Simulation summary

| crystal | symmetry | system | functional | lattice constant a [Å] | density [g/cm³] | mean distance to the nearest neighbour [Å] | shortest distance from Co to its first shell of neighbours [Å] | longest distance from Co to its first shell of neighbours [Å] | strain normal to the (111) plane [%] |
|---|---|---|---|---|---|---|---|---|---|
| Ta3VMn4Co8 | Pm-3m, no. 221 | (111) in-plane biaxial strain of +1% | PBEsol | 5.850 | 10.66 | 2.491 | 2.457 | 2.990 | -0.716 |